aqueous-phase scission of the silicon–nitrogen bond in SiF3-NHSi(CH3)3 (a molecular model for SiCN) by the OH⁻ ion, extra explicit waters: 3, etchant: 1 M, mechanism: associative by ωB97M-V/C-PCM//B3LYP-D4 (remark: this method missed its lab check) -> Gibbs free energy of the reactant complex relative to the separated reactants at 25 °C 26.1 kJ mol⁻¹, G_rel of the Si–O bond-forming, H-transfer transition state TS1 (25 °C, zero at separated reactants) 31.0 kJ mol⁻¹, Gibbs energy change from the separated reactants to the first intermediate (adduct) at 25 °C -64.6 kJ mol⁻¹, TS2 free energy referenced to the free reactants (H-transfer step, T = 25 °C) -11.5 kJ mol⁻¹, ΔG of the second intermediate vs. separated reactants (adduct, 25 °C) -22.4 kJ mol⁻¹, Int3 adduct free energy vs. free reactants (25 °C) -32.2 kJ mol⁻¹
the aqueous cleavage of the Si-O bond of SiF3-OSiH3 (a cluster model of SiO2) by OH⁻, 4 further explicit waters, etchant at 1 mol/L, associative path by ωB97M-V/C-PCM//B3LYP-D4 (remark: this method missed its lab check) -> Gibbs free energy of the reactant complex relative to the separated reactants at 25 °C 36.3 kJ mol⁻¹, Gibbs energy change from the separated reactants to the first intermediate (adduct) at 25 °C -81.0 kJ mol⁻¹, Gibbs free energy of TS2 (Si–O bond formation) relative to the separated reactants at 25 °C -51.1 kJ mol⁻¹, ΔG of the second intermediate vs. separated reactants (adduct, 25 °C) -53.8 kJ mol⁻¹, Int3 adduct free energy vs. free reactants (25 °C) -14.6 kJ mol⁻¹, free energy of the adduct INT4 relative to the isolated reactants at 25 °C -36.0 kJ mol⁻¹
the aqueous cleavage of the Mo-N bond of MoO2(OH)-NHMoO2OH (a cluster model of the oxidised surface of a nitride of Mo) by H2O2 (keeping its O-O bond), 3 further explicit waters, etchant at 1 mol/L, a path on which the metal first binds the new group by ωB97M-V/SMD//B3LYP-D4 (remark: this method missed its lab check; includes the metal's uptake of water; the metal may hold too few waters; forms with a further bridge, which can be much lower, were left out) -> Gibbs free energy of the reactant complex relative to the separated reactants at 25 °C -4.5 kJ mol⁻¹, relative Gibbs energy of TS1 (Mo-O formation, 25 °C, separated reactants taken as zero) -4.2 kJ mol⁻¹, free-energy difference at 25 °C (first intermediate, with the bond intact and a non-water entering group attached to the metal, minus separated reactants) -12.7 kJ mol⁻¹, TS2 free energy referenced to the free reactants (H-transfer step, T = 25 °C) 5.0 kJ mol⁻¹, relative Gibbs energy ΔG of INT2 (bond uncleaved, incoming non-water group bound to the metal, 25 °C, separated reactants as zero) -11.3 kJ mol⁻¹, Gibbs energy ΔG of the Mo–N bond-breaking transition state TS3 at 25 °C referenced to infinitely separated reactants 8.1 kJ mol⁻¹
cleavage of the Si–Si bond in the Si cluster model SiH(SiH3)2-SiH3 by HF in water, no explicit water beyond the model, etchant concentration 1 mol·L⁻¹, direct mechanism, no adduct formed by ωB97M-V/C-PCM//B3LYP-D4 (remark: this method missed its lab check) -> Gibbs free energy of the reactant complex relative to the separated reactants at 25 °C 23.7 kJ mol⁻¹, Gibbs energy of the transition state relative to the separated reactants (Si-F forming, Si-Si breaking and H transfer, 25 °C) 191.3 kJ mol⁻¹, Gibbs free energy change from the separated reactants to the product complex at 25 °C -66.1 kJ mol⁻¹